crystal  case  functional  remark  H − H(separated reactants) at 298 K [kJ/mol]
an intermediate of the gas-phase ligand exchange MoO2F2 + BH3 → MoH(O)2F + BH2F  singlet, with both the old and the new bonds  ωB97M-V//ωB97X-D3(BJ)  not checked against measurements  -57.3